- Al₄SbAs₃ [Amm2, No. 38]: HSE06@PBE theoretical smallest direct gap 1.394 eV
- Sn₃PbO₈ [Pm, No. 6], ε_biax = +1% in the (001) plane: DFT-HSE06 theoretical smallest direct gap 1.947 eV, median energy of the optical transitions 8.976 eV
- Ba4AsTe2I [I4/mmm]: GW (G0W0@r²SCAN) theoretical smallest direct gap 1.750 eV
- Al₄BNP₄ [R3m, No. 160]: DFT-HSE06 theoretical smallest direct gap 1.288 eV